Computed values

AgInTe<sub>2</sub> (#160), -0.8% biaxial strain in the (11-20) plane
functional: DFT-PBE
strain perpendicular to the (11-20) plane: 0.848 %

half-Heusler DyNiSb
functional: DFT-r2SCAN
density of electronic states g(E) within roughly 0.2 eV on either side of the Fermi level: 2.443 states/eV per atom
average Fermi velocity: 0.354 10⁵ m/s
spin polarization around the Fermi energy: -96.95 %
maximum local spin moment: 4.906 μ_B

C<sub>3</sub>Si<sub>2</sub>Ti (#156)
functional: PET-OMat-S (machine-learned potential)
formation energy per atom: -0.17 eV per atom

orthorhombic N<sub>2</sub>SiZn, +1.5% uniaxial strain along [100]
functional: DFT-r2SCAN
atomic volume: 10.4 A^3/atom

Br<sub>4</sub>HgMg, two-dimensional crystal
functional: DFT (LDA)
formation energy per atom: -1.22 eV per atom

NbO<sub>8</sub>V<sub>3</sub> (#47)
functional: SevenNet-0 (machine-learned potential)
lowest Γ-point phonon frequency excluding acoustic modes (imaginary reported as negative): -122.7 cm^-1

CuO<sub>6</sub>Pb<sub>2</sub>Te (#87)
functional: DFT-PBEsol
remark: doubtful: the gap is so narrow that the bands may be inverted
conduction-band effective mass: 2.27 m_e

HfReSe<sub>4</sub> (#10)
functional: PBE+D3(BJ)
formation energy per atom: -0.66 eV per atom

GeSc<sub>2</sub>Se<sub>2</sub>Te<sub>2</sub> (#119), at 3 GPa
functional: DFT-PBEsol
atomic volume: 24.3 A^3/atom

fluorite-type Al<sub>2</sub>Cu (#225), +1.5% biaxial strain in the (001) plane
functional: PET-OMat-S (machine-learned potential)
E(ε) − E(0): 2.884 meV atom⁻¹
average in-plane normal stress (+ tensile, − compressive): 1.984 GPa

AsNa (#123)
functional: optB88-vdW
atomic volume: 20.8 A^3/atom

Cd2SSe (R-3m), +0.8% biaxial strain in the (0001) plane
functional: DFT-PBE
unit-cell edge length a: 4.006 Å
lattice parameter c: 19.37 Å
mass per unit volume: 6.213 g/cm³
mean nearest-neighbour distance: 2.803 Å
min. Se–1NN distance: 2.857 Å
longest Se bond length in the first coordination shell: 2.857 Å